Calculated properties

Fe2Pt4Ni3 (110) surface [C2/m, No. 12], film thickness 10.2 Å by DFT-HSE06 => work function 4.49 eV
Zn4Hg4SeSTe6 [Cm] by DFT-PBEsol => mean distance from S to its nearest neighbour 2.313 Å, mean distance from Se to its nearest neighbour 2.428 Å
LaGa2 [Fd-3m, No. 227], Pb substituting for Ga (Pb_Ga), 3.12% Pb-doped by DFT-PBEsol => density of states within about 0.4 eV of the Fermi level 0.572 states/eV per atom
MnSe [P63mc], (10-10) surface, 10.8 Å film by DFT-r2SCAN (remark: not the ground state) => ionization potential 4.81 eV
BaAl2Se2Te2 [Cccm, No. 66], P substituting for Se (P_Se), 1 out of 8 by DFT-PBEsol (remark: doubtful: the moment doesn't fit the electron count, so bands are partly filled on this k-mesh) => calculated widest gap near the Fermi level 1.378 eV, calculated gap between filled and empty levels 0.000 eV
Fr2WOCl5 [I4mm, No. 107] by r²SCAN+rVV10 => density of states within about 0.2 eV of the Fermi level 0.481 states/eV per atom
Ti3C2Si [P63/mmc], Pb substituting for Si, 1 in 8 by DFT-PBEsol => substitution energy 1.27 eV
TaNbFe2B2 [Amm2, No. 38] by DFT-r2SCAN => lattice constant a 3.070 Å, lattice constant b 3.225 Å, lattice constant c 13.94 Å
TaPbS2 [Cmcm, No. 63] by rev-vdW-DF2 => density of states within about 0.4 eV of the Fermi level 0.344 states/eV per atom
CaYZn4 [Immm, No. 71], neutral native Y interstitial (Y_i), cell size N_atoms = 24 by vdW-DF-cx => density of states within about 0.4 eV of the Fermi level 0.642 states/eV per atom
ZrMoAl6 [P4/mmm], neutral O interstitial, 32-atom cell, from the pure elements by vdW-DF-cx (remark: doubtful: it includes the strain energy of another functional's geometry) => formation energy -1.83 eV
CdGePAs [Cc], (010) surface, 4.1 Å film by DFT-HSE06 => mean distance to the nearest neighbour 2.358 Å, distance between the film's outermost nuclei 3.278 Å, shortest distance between two atoms 2.235 Å